{"compound": "SrCu6Si4", "space_group": "P-6m2", "method": "r2SCAN meta-GGA", "unscreened plasma energy of free electrons [eV]": 4.90, "least unscreened plasma energy over polarisations [eV]": 4.43, "lowest plasmon [eV]": 16.16, "plasmonic quality −ε1/ε2 at 633 nm": 0.61, "sunlight absorbed by an opaque piece [%]": 33, "daylight through a 10 nm film [%]": 28}
{"compound": "Y2Au4Al3", "space_group": "Cmce, No. 64", "method": "r2SCAN meta-GGA", "unscreened plasma energy of free electrons [eV]": 3.27, "least unscreened plasma energy over polarisations [eV]": 2.42, "lowest plasmon [eV]": 13.21, "plasmonic quality −ε1/ε2 at 633 nm": 0.65, "sunlight absorbed by an opaque piece [%]": 35, "daylight through a 10 nm film [%]": 31}
{"compound": "Te3Se", "space_group": "C2/m", "method": "r2SCAN+rVV10", "unscreened plasma energy of free electrons [eV]": 9.09, "least unscreened plasma energy over polarisations [eV]": 6.14, "lowest plasmon [eV]": 5.86, "plasmonic quality −ε1/ε2 at 633 nm": 3.0, "sunlight absorbed by an opaque piece [%]": 10, "daylight through a 10 nm film [%]": 21}
{"compound": "NbCuAl", "space_group": "Amm2", "method": "r2SCAN meta-GGA", "unscreened plasma energy of free electrons [eV]": 2.32, "least unscreened plasma energy over polarisations [eV]": 1.89, "lowest plasmon [eV]": 17.92, "plasmonic quality −ε1/ε2 at 633 nm": 0.16, "sunlight absorbed by an opaque piece [%]": 39, "daylight through a 10 nm film [%]": 23}
{"compound": "Ca2Pd3Ga4Ge", "space_group": "P-4m2, No. 115", "method": "r2SCAN meta-GGA", "unscreened plasma energy of free electrons [eV]": 4.99, "least unscreened plasma energy over polarisations [eV]": 2.90, "lowest plasmon [eV]": 13.06, "plasmonic quality −ε1/ε2 at 633 nm": 0.65, "sunlight absorbed by an opaque piece [%]": 31, "daylight through a 10 nm film [%]": 31}
{"compound": "Au2BiP2", "space_group": "Cmcm, No. 63", "method": "r2SCAN meta-GGA", "unscreened plasma energy of free electrons [eV]": 5.02, "least unscreened plasma energy over polarisations [eV]": 4.57, "lowest plasmon [eV]": 17.11, "plasmonic quality −ε1/ε2 at 633 nm": 0.20, "sunlight absorbed by an opaque piece [%]": 41, "daylight through a 10 nm film [%]": 29}
{"compound": "SrAgGa3", "space_group": "I4mm, No. 107", "method": "r2SCAN meta-GGA", "unscreened plasma energy of free electrons [eV]": 6.05, "least unscreened plasma energy over polarisations [eV]": 5.37, "lowest plasmon [eV]": 12.44, "plasmonic quality −ε1/ε2 at 633 nm": 1.0, "sunlight absorbed by an opaque piece [%]": 35, "daylight through a 10 nm film [%]": 35}
{"compound": "YSc3Pt2", "space_group": "Pmc2_1, No. 26", "method": "r2SCAN meta-GGA", "unscreened plasma energy of free electrons [eV]": 1.90, "least unscreened plasma energy over polarisations [eV]": 1.56, "lowest plasmon [eV]": 12.93, "plasmonic quality −ε1/ε2 at 633 nm": 0.02, "sunlight absorbed by an opaque piece [%]": 49, "daylight through a 10 nm film [%]": 31}
{"compound": "Au3Bi4", "space_group": "C2/m, No. 12", "method": "r2SCAN+rVV10", "unscreened plasma energy of free electrons [eV]": 6.60, "least unscreened plasma energy over polarisations [eV]": 6.09, "lowest plasmon [eV]": 10.66, "plasmonic quality −ε1/ε2 at 633 nm": 1.0, "sunlight absorbed by an opaque piece [%]": 19, "daylight through a 10 nm film [%]": 16}
{"compound": "Ca2PtSn3", "space_group": "Fmmm, No. 69", "method": "r2SCAN meta-GGA", "unscreened plasma energy of free electrons [eV]": 3.09, "least unscreened plasma energy over polarisations [eV]": 3.02, "lowest plasmon [eV]": 12.80, "sunlight absorbed by an opaque piece [%]": 50, "daylight through a 10 nm film [%]": 24, "width of hyperbolic range [eV]": 0.00}
{"compound": "Sc2CoPt", "space_group": "P4/mmm, No. 123", "method": "r2SCAN meta-GGA", "unscreened plasma energy of free electrons [eV]": 5.24, "least unscreened plasma energy over polarisations [eV]": 4.71, "lowest plasmon [eV]": 13.41, "sunlight absorbed by an opaque piece [%]": 47, "daylight through a 10 nm film [%]": 32, "width of hyperbolic range [eV]": 0.00}
{"compound": "Zr2PtGa8", "space_group": "P4/mmm, No. 123", "method": "r2SCAN meta-GGA", "unscreened plasma energy of free electrons [eV]": 4.96, "least unscreened plasma energy over polarisations [eV]": 3.48, "lowest plasmon [eV]": 14.90, "plasmonic quality −ε1/ε2 at 633 nm": 0.16, "sunlight absorbed by an opaque piece [%]": 34, "daylight through a 10 nm film [%]": 22}